{"formula": "yttrium platinum bromide (Y6PtBr10)", "sg": "P-1", "xc": "HSE06", "computed minimum vertical gap between the valence and conduction bands [eV]": 1.24}
{"formula": "KSnF3", "sg": "Imm2", "xc": "r2SCAN", "crystal density [g/cm^3]": 3.78, "energy above the convex hull of competing phases [meV/atom]": 87, "cohesive energy [eV atom⁻¹]": 3.97}
{"formula": "cesium mercury tin fluoride (Cs3Hg6Sn4F23)", "sg": "C2/m", "xc": "r2SCAN", "crystal density [g/cm^3]": 5.98, "energy above the convex hull of competing phases [meV/atom]": 13, "cohesive energy [eV atom⁻¹]": 3.44}
{"formula": "rubidium hafnium fluoride (Rb2HfF6)", "sg": "P-3m1", "xc": "r2SCAN", "remark": "without LO-TO splitting", "ω_max(Γ) [cm⁻¹]": 589}
{"formula": "TlReO4", "sg": "Pnma", "xc": "r2SCAN", "computed VBM–CBM gap [eV]": 3.78}
{"formula": "Ca3AsN", "sg": "Imma", "xc": "HSE06", "computed VBM–CBM gap [eV]": 1.64}
{"formula": "high-temperature hexagonal BaAl2O4", "xc": "r2SCAN", "net spin moment [μ_B/atom]": 0.00}
{"formula": "wurtzite AlSb", "xc": "r²SCAN+rVV10", "electron DOS mass [m_0]": 2.27, "lightest principal electron mass [m_0]": 0.27, "largest principal value of the conduction-band effective mass tensor [m_0]": 0.36, "vertical energy gap from the conduction band edge to the next band up [eV]": 1.30, "m*_DOS,h [m_0]": 0.92, "mh* along the lightest direction [m_0]": 0.50, "measured": "AlSb (F-43m): electron mass 0.39 m_e (300 K), hole mass 0.4 m_e"}